DFT results

| Crystal | Case | Functional | Remark | Result |
|---|---|---|---|---|
| β-Si3N4(0001) with 6.0 Si-H and 6.0 NH per nm² | reaction RuO4 → RuO4(H)* (in which the surface's Si-H bond parts, with what it took from the surface in brackets), 1.50 nm² cell | optB88-vdW//r²SCAN+rVV10 | not checked against measurements | reaction energy from the separated reactants to the adsorbed products -2.92 eV |
| clean Mo(110) | reaction GaMe3 → GaMe2* + Me* (GaMe3 = trimethylgallium) at a full inhibitor layer of (dimethylamino)trimethylsilane (bound by SiMe3(NMe2) → SiC5H14N* + ½ H2; 2.0 per nm²), 1.54 nm² cell | r²SCAN+rVV10 | not checked against measurements; the inhibitors move aside, over an unknown barrier | reaction energy from the separated reactants to the adsorbed products -1.90 eV |
| amorphous Al2O3 with 7.2 OH per nm² | reaction O-H* + B2H6 → O-B2H5* + H2, 1.11 nm² cell | r²SCAN+rVV10 | not checked against measurements; one patch of a glass that a learned potential made; the slab has a lower form | annealed-surface reaction energy, separated reactants to separated products -0.79 eV |
| splitting of chemisorbed CH3O into adsorbed HCHO and a hydrogen adatom on Si-terminated NbSi2(10-12) | - | optB88-vdW//rev-vdW-DF2 | not checked against measurements; the surface itself rearranges | reaction energy at infinite separation of the adsorbed species 0.23 eV |
| reaction Ru(C2H5)Cp(CO)2* → Ru(cyclo[CCHCHCHCH])(C2H5)(CO)2* + H* on Ru(10-11) | - | RPBE//rev-vdW-DF2 | this method puts whole depositions too far uphill; a ligand is bound by another atom than usual; a pose with a barely broken bond is lower | reaction energy at infinite separation of the adsorbed species -1.09 eV |
| C54-TiSi2(111), Si-terminated: cyclo[CH(SiCl3)CHCHCHCH]* → cyclo[CH(SiCl2)CHCHCHCH]* + Cl* | - | r²SCAN+rVV10//rev-vdW-DF2 | not checked against measurements | reaction energy at infinite separation of the adsorbed species -0.33 eV |
| elementary step CHCHCCH* + * → CHCCHC* + H* on Ir(211) | - | rev-vdW-DF2 | not checked against measurements | reaction energy at infinite separation of the adsorbed species -0.02 eV |
| clean Si(001)-2×1 at an in-plane strain of +3.0% | reaction C (second layer) + Si (top layer) → C (top layer) + Si (second layer) (direct exchange between the top two layers; the two bonded atoms swap places directly, with no adatom or vacancy to help), 2.51 nm² cell | rev-vdW-DF2//r²SCAN+rVV10 | not checked against measurements; a bare dimer is flat rather than buckled in some state; on this stretched face a flat dimer may be lower; the surface rearranged as it relaxed | reaction energy (ΔE_rxn) -0.62 eV |
| formation of Mo* and cyclo[CCHCHCHCHCH]* from Mo(cyclo[CCHCHCHCHCH])* on the Mo3Si(110) surface terminated by Si atoms | - | r²SCAN+rVV10//rev-vdW-DF2 | this method puts whole depositions too far uphill | reaction energy at infinite separation of the adsorbed species 1.64 eV |
| surface reaction CH3CCHC(CH3)O_ads → CH3CCHCCH3_ads + O_ads on NiAl(110), Al/Ni termination | - | rev-vdW-DF2 | not checked against measurements | reaction energy at infinite separation of the adsorbed species -0.31 eV |
| splitting of chemisorbed MoO(OH)Cl2 into adsorbed MoO2Cl2 and a hydrogen adatom on Si-terminated MoSi2(112) with the tetragonal structure | - | r²SCAN+rVV10//rev-vdW-DF2 | this method puts whole depositions too far uphill | reaction energy at infinite separation of the adsorbed species -0.04 eV |
| amorphous SiO2 film surface with an areal OH density of 4.1/nm² | reaction O-H* + Hf(NMe2)4 → O-Hf(NMe2)3* + HNMe2 (Hf(NMe2)4 = tetrakis(dimethylamido)hafnium) at a full inhibitor layer of butyltrihydroxysilane (bound by Si(nBu)(OH)3 + H* → SiC4H11O2* + H2O; 2.8 per nm²), 1.45 nm² cell | optB88-vdW//r²SCAN+rVV10 | not checked against measurements; one patch of a glass that a learned potential made; the slab has a lower form | reaction energy from the separated reactants to the adsorbed products -1.41 eV |
| amorphous HfO2 film surface with an areal OH density of 6.7/nm² | reaction O-[C6H11]* + HfCp(NMe2)3 → O-Hf(C5H5)(NMe2)2* + [C6H11]NMe2 (HfCp(NMe2)3 = (cyclopentadienyl)tris(dimethylamido)hafnium) at a full inhibitor layer of 3-hexyne (bound by hexyne + H* → C6H11*; 2.5 per nm²), 1.19 nm² cell | optB88-vdW//r²SCAN+rVV10 | not checked against measurements; one patch of a glass that a learned potential made | reaction energy from the separated reactants to the adsorbed products -0.90 eV |
| clean Cu(111) | reaction Ru(tmm)(CO)3 → Ru(tmm)(CO)2* + CO* (Ru(tmm)(CO)3 = tricarbonyl(trimethylenemethane)ruthenium) at a full inhibitor layer of ethanol (bound by EtOH → C2H5O* + ½ H2; 4.7 per nm²), less one molecule per cell,, 1.48 nm² cell | optB88-vdW//r²SCAN+rVV10 | not checked against measurements; the inhibitors move aside, over an unknown barrier | reaction energy from the separated reactants to the adsorbed products -0.25 eV |
| COH(a) → OH(a) + C(a), TiN(100), N/Ti termination | - | optB88-vdW//rev-vdW-DF2 | not checked against measurements | reaction energy at infinite separation of the adsorbed species -0.78 eV |
| CHC* → CH* + C* on I/Rh(111) (I precoverage = 4.0 nm⁻²) | 1.01 nm² cell | rev-vdW-DF2 | not checked against measurements | reaction energy at infinite separation of the adsorbed species -0.40 eV |
| reaction Ta(N(CH3)2)3(NH)* → Ta(HN(CH3)2)(N(CH3)2)2N* on N-terminated ε-TaN(10-11) | - | rev-vdW-DF2 | this method puts whole depositions too far uphill | reaction energy at infinite separation of the adsorbed species 0.38 eV |
| elementary step WHBr* + * → WH* + Br* on W(110) | - | RPBE//rev-vdW-DF2 | this method puts whole depositions too far uphill | reaction energy at infinite separation of the adsorbed species 0.36 eV |
| splitting of chemisorbed CH3CH(CH3)CH3 into adsorbed CH3CH(CH2)CH3 and a hydrogen adatom on Al-terminated RuAl(100) | - | optB88-vdW//rev-vdW-DF2 | not checked against measurements | reaction energy at infinite separation of the adsorbed species 0.03 eV |
| Si(100)-(2×1), with one F on each dimer atom | etch step (*Si)2(*SiF)SiF + HF(g) → (*Si)(*SiF)SiF2 + *SiH (HF breaking the Si-Si back bond; doped with As; As in place of a subsurface Si, two bonds from the site), 1.18 nm² cell | RPBE//r²SCAN+rVV10 | not checked against measurements; a state is metallic, and so sensitive to the k-mesh; for very heavy doping, and the dopant's effect is uncertain by about 0.1 eV | ΔE (separated reactants → product) -0.21 eV |